Simulation summary

crystal & symmetry & case & functional & result & experiment \\
\hline
As$_{16}$S$_{17}$ & P1, No. 1 & - & HSE06 & calculated E$_g$^dir 3.02 eV; D$_{calc}$ 2.54 g/cm^3; formation energy with respect to competing phases 14 meV per atom & - \\
Lu$_2$Ge$_2$O$_7$ & C2/m, No. 12 & Na substitutional on Lu (Na$_{\mathrm{Lu}}$) & the study of a defect (r2SCAN, against HSE06's band edges, with one trapped carrier's self-interaction removed) & defect formation energy E$_f$ (E$_F$ at midgap, most favorable chemical potentials) 1.40 eV & - \\
Al$_3$Zr$_3$C & Fd-3m, No. 227 & - & r2SCAN & E$_{form}$ -0.6 eV atom⁻¹ & - \\
BeZnTe$_2$ & I-42d, No. 122 & - & r2SCAN & atomic volume 25 A^3/atom & - \\
cinnabar-type HgSe & - & Tl substitutional on Hg (Tl$_{\mathrm{Hg}}$) & the study of a defect (r2SCAN+rVV10, against HSE06's band edges) & defect formation energy E$_f$ (E$_F$ at midgap, most favorable chemical potentials) 0.31 eV & - \\
TiAlFeO$_5$ & C2/m, No. 12 & - & r2SCAN+U & atomic volume 11 A^3/atom & - \\
VAgAs$_2$Se$_6$ & P1, No. 1 & - & HSE06 & calculated VBM–CBM gap 1.4 eV & - \\
ordered Hg$_{0.5}$Zn$_{0.5}$O & C2/c, No. 15 & - & HSE06 & calculated VBM–CBM gap 2.6 eV & - \\
Ca2Ni3O8 & C2/m & - & r2SCAN+U & volumetric strain ΔV/V$_0$ due to filling with Li 3.8 %; mean lithium intercalation potential 3.72 V; ΔE vs. competing phases (Li-filled host) 14 meV per atom; mean lithium binding energy at interstitial sites 3.72 eV & - \\
Cu$_4$BaS$_4$ & P-3m1, No. 164 & - & r2SCANh & total magnetic moment per atom 0.0 μB/atom & - \\
AlCdLa$_3$S$_7$ & P6$_3$, No. 173 & - & r2SCAN & E$_{form}$ -2.0 eV atom⁻¹ & - \\
zinc-blende GaN & F-43m & - & r2SCAN & calculated VBM–CBM gap 2.2 eV & band gap = 3.28 eV (zincblende) \\
Zr$_7$RhO$_{16}$ & P1, No. 1 & - & r2SCAN & atomic volume 11 A^3/atom & - \\
Bi3SbO7 & P-1 & - & HSE06 & total magnetic moment per atom 0.0 μB/atom & - \\
GaTa$_4$B & P4/nbm, No. 125 & - & r2SCAN & D$_{calc}$ 14.67 g/cm^3; formation energy with respect to competing phases 109 meV per atom; cohesive energy 7.19 eV atom⁻¹; density of states at the Fermi energy 0.44 per eV per atom & - \\
Zr2Zn2In & P4/mbm & - & r2SCAN & total magnetic moment per atom 0.0 μB/atom & - \\
Hf$_2$Lu$_2$O$_7$ pyrochlore & - & - & r2SCAN+rVV10 & E$_{form}$ -3.8 eV atom⁻¹ & - \\
Zr5NbC5 & C2/m & interstitial Zn & r2SCAN & Zn binding energy (one added atom) -2.31 eV; voltage on addition of one Zn atom -1.16 V; effective volume of one added zinc atom 11.5 Å^3; ΔM$_{tot}$ of the cell on adding one Zn atom 0.00 μ_B & - \\
GaCuSeS & I2$_1$2$_1$2$_1$, No. 24 & - & r2SCANh & E$_{form}$ -0.7 eV atom⁻¹ & - \\
monoclinic WZnO$_4$ & - & - & r2SCAN, from the elastic constants & polycrystalline P-wave velocity V$_P$ 5.48 km s⁻¹; shear-wave speed in the polycrystal 2.67 km s⁻¹; Θ$_D$ (elastic) 398 K & - \\
Ni$_8$Fe$_3$ & P4/mmm, No. 123 & - & r2SCAN & K$_0$ 210 GPa & - \\
wolframite-type VInO$_4$ & P2/c, No. 13 & - & HSE06 & smallest HSE06 direct gap between the first and second conduction bands near the band edge (up to 5 eV) 0.55 eV & - \\
Al$_7$Ni$_3$ & Im-3m, No. 229 & - & r2SCAN & D$_{calc}$ 4.24 g/cm^3; formation energy with respect to competing phases 34 meV per atom; cohesive energy 4.37 eV atom⁻¹; density of states at the Fermi energy 0.26 per eV per atom & - \\
VP$_4$ & C2/c, No. 15 & - & HSE06 & calculated E$_g$^dir 1.26 eV & - \\